Calculated properties

monoclinic PrSmNBr3 in C2/m by r2SCAN+rVV10 → ΔH_f -2.10 eV/atom
Co3Mn3Sb2O16 in P1 by r2SCAN+U → ΔH_f -1.47 eV/atom
tetragonal Ca2IrPd3As4 in P-4m2 by r²SCAN → ΔH_f -0.72 eV/atom
orthorhombic SrYCuS3 in Pnma by r²SCAN → ΔH_f -1.96 eV/atom
trigonal K3AgMo2O8 in P-3m1 by r²SCAN → ΔH_f -2.03 eV/atom
hexagonal TiReSi in P-62m by r²SCAN → ΔH_f -0.79 eV/atom
Fr6IBr5 in C2/m by r2SCAN+rVV10 → ΔH_f -1.89 eV/atom
CuNb2O6 in P-1 by r2SCAN+U → ΔH_f -2.49 eV/atom
tetragonal V4Ni5Rh4 in I4/m by r²SCAN → ΔH_f -0.25 eV/atom
tetragonal YZnIn6 in P4/mmm by r²SCAN → ΔH_f -0.18 eV/atom
monoclinic ordered Sr3BiSb0.5P0.5 in P21/c by r2SCAN+rVV10 → ΔH_f -1.16 eV/atom
monoclinic ZrAgZn11 in C2/m by r²SCAN → ΔH_f -0.13 eV/atom
monoclinic Na2MnRuO6 in P21/c by r2SCAN+U → ΔH_f -1.55 eV/atom
tetragonal AgScCr2O8 in I-4m2 by r²SCAN → ΔH_f -2.00 eV/atom
tetragonal NbRh4Pt4 in I4/mmm by r²SCAN → ΔH_f -0.38 eV/atom
tetragonal Ra3TiS5 in I4/mcm by r2SCAN+rVV10 → ΔH_f -2.15 eV/atom